Calculations on Zn2PbPSb [No. 99] (under 1 GPa) with DFT (r2SCAN) yield a change in volume of -2.122 %.